formula & system & method & result \\
\hline
gaseous GeF4(OH2)⁻ & doublet, in loosely held pieces, anion of: aquatetrafluorogermanium & ωB97X-D3(BJ) & shortest Ge-F distance 1.764 Å; Ge-O distance 3.828 Å \\
gaseous GeF4(NHMe2)⁻ & doublet, in loosely held pieces, anion of: (dimethylamine)tetrafluorogermanium & ωB97X-D3(BJ) & shortest Ge-F distance 1.772 Å; Ge-N distance 3.927 Å \\